* V3TeBr4Cl3 (P1): r2SCAN+U+rVV10 in-plane electron effective mass 14 m0, electron effective mass for density of states calculations 9.4 m0, effective conduction band density of states (300 K) 7.2e+20 per cm³, E(next same-spin CB) − E(lowest CB) 0.08 eV, ΔE from CBM to opposite-spin CBM 1.30 eV, effective hole mass 6.2 m0
* Sc₂GeSe₄ (Fd-3m, No. 227), Ge on the Se site: DD-RSH-CAM (0/+) donor level above the valence band 0.24 eV, (0/+) donor level below the conduction band 1.03 eV, (−/0) acceptor level above the valence band 0.69 eV, (−/0) acceptor level below the conduction band 0.58 eV, (2−/−) double acceptor level above the valence band 0.84 eV, (2−/−) double acceptor level below the conduction band 0.43 eV
* BaTe4O9 (C2/c), V on Te's site, site 8f at 0.11 0.17 0.28: r2SCAN with HSE06 band edges (3−/2−) triple acceptor level above the valence band 3.80 eV, (3−/2−) triple acceptor level below the conduction band 0.50 eV
* Y₃MnGa₁₂ (P4/mmm, No. 123): r2SCAN + spin-orbit coupling orbital moment μ_L of Mn for spins parallel to the c axis 0.019 μ_B, Mn orbital moment for magnetization along the a axis 0.020 μ_B
* Ba2SmOsO6 (Fm-3m), 189Os Mössbauer spectrum: DFT-r2SCAN e²qQ for Os -0.12 mm/s, electric field gradient (EFG) V_zz at osmium nuclei -0.162 ×10²¹ V/m², quadrupole asymmetry parameter for osmium 0.00
* Ca₂PtZn₃Ga₄ (P-4m2, No. 115): DFT-r2SCAN electric field gradient (EFG) V_zz at platinum nuclei -5.58 ×10²¹ V/m², quadrupole asymmetry parameter for platinum 0.00
* CaIrPN (P4/nmm): DFT-r2SCAN Ir quadrupolar coupling magnitude 87.4 MHz, highest-frequency Ir NQR line 43.7 MHz
* ordered In₀.₂₅Al₀.₇₅N (Cm, No. 8): DFT-r2SCAN In rms displacement from equilibrium along a, ⟨u_a²⟩^(1/2), at 298 K 0.062 Å, root mean square displacement (RMSD) of In along the crystallographic b axis at 298 K 0.062 Å, 298 K rms displacement ⟨u_c²⟩^(1/2) of indium atoms 0.060 Å, Al rms displacement from equilibrium along a, ⟨u_a²⟩^(1/2), at 298 K 0.059 Å, root mean square displacement (RMSD) of Al along the crystallographic b axis at 298 K 0.058 Å, 298 K rms displacement ⟨u_c²⟩^(1/2) of aluminum atoms 0.058 Å
* Ti3SiC2 (P63/mmc), neutral Ti vacancy, site 4f at 1/3 2/3 0.13, Ti-rich: DFT-r2SCAN (remark: ends as Si on Ti's site beside a vacancy of Si) defect formation energy 4.83 eV
* PbTi₃O₇ (P2₁/m, No. 11), Al substitutional on Ti, 2e site at (0.69, 0.25, 0.57), most favorable growth conditions for the defect: r2SCAN with HSE06 band edges (remark: further charges may be stable) formation energy at the VBM for charge state -1 1.78 eV
* NiPd₃S₄ (P4₂/m, No. 84), free holes: HSE06 + spin-orbit coupling Seebeck coefficient at 900 K and a carrier concentration of 1e+18 cm⁻³ 535 uV/K, Seebeck coefficient at 900 K and a carrier concentration of 1e+19 cm⁻³ 538 uV/K, Seebeck coefficient at 900 K and a carrier concentration of 1e+20 cm⁻³ 346 uV/K, Seebeck coefficient at 900 K and a carrier concentration of 1e+21 cm⁻³ 176 uV/K
* Zr₃RhIrAuZn₃ (P-6, No. 174), Ir-193 Mossbauer data: DFT-r2SCAN quadrupole splitting (QS) at the Ir site 5.65 mm/s, electric field gradient (EFG) V_zz at iridium nuclei 36.6 ×10²¹ V/m², quadrupole asymmetry parameter for iridium 0.00
* Sc₄Au₃Ge (R-3m, No. 166): DFT-r2SCAN Ranganathan–Ostoja-Starzewski anisotropy index 1.3
* Y2IrCu3Ge4 (P-4m2): DFT-r2SCAN electric field gradient (EFG) V_zz at iridium nuclei -17.4 ×10²¹ V/m², quadrupole asymmetry parameter for iridium 0.00, Ir quadrupolar coupling magnitude 344 MHz, highest-frequency Ir NQR line 172 MHz
* Bi₂GeO₅ (Cmc2₁, No. 36), Sb substitutional on Ge, in the growth environment that most promotes this defect: r2SCAN with HSE06 band edges formation energy at the VBM for charge state +1 -0.82 eV, formation energy at the VBM for charge state 0 1.71 eV, formation energy at the VBM for charge state -1 3.40 eV
* I-42d CaGeN2(101) on Cmcm TlI(010): r2SCAN+rVV10 with HSE06 band edges (remark: this method missed its lab check) CBM of CaGeN₂ relative to TlI 1.44 eV